DFT results

Formula & Symmetry & System & Method & Computed band gap [eV] & measured \\
\hline
ordered HfPtGe$_{0.5}$Sn$_{0.5}$ & R3m, #160 & - & MGGAC & 1.0 & - \\
TaSeS & P2/m, #10 & using the PtSeS cell parameters & SCAN+rVV10 & 0.0 & unstrained TaSeS (1T, P-3m1): band gap = 0 eV (a metal, no gap) \\